DFT results

Sc4AsTeSeS (No. 74), Imma chemical order, 100% hetero-pairs / DFT-r2SCAN / density of states within about 0.4 eV of the Fermi level 0.451 states/eV per atom / energy relative to the P2/m order 6.183 meV/atom
CaRh2O6 (No. 162), cell parameters taken from SrRh2O6 / SCAN / spin polarisation near the Fermi level -99.59 % / largest spin moment on one atom 0.916 μB
Cr4AgHgSe8 (No. 216), noncoplanar tetrahedral spin state / DFT-PBEsol / largest spin moment on one atom 2.616 μB / energy relative to the parallel start 92.12 meV per Cr atom / density of states within about 0.4 eV of the Fermi level 0.512 states/eV per atom
LiAlSiGeO6 (No. 3), (010)-plane biaxial strain: +0.5% / TASK / hole mass (harmonic mean over directions) 2.566 m_e
Y3CoC4 (No. 12) / DFT-r2SCAN / theoretical band gap 0.0 eV
CaPdGe (P21/c) / DFT-HSE06 / theoretical band gap 0.0 eV
Np3Te4 (No. 220) / DFT (LDA) / magnetic moment 1.9 μB per atom
La2Pd5PtSi (No. 8) / DFT-r2SCAN / density 10.18 g/cm³ / mean distance to the nearest neighbour 2.547 Å / lattice constant a 10.04 Å / lattice constant b 5.818 Å / lattice constant c 6.649 Å / β of the conventional cell 119.8 °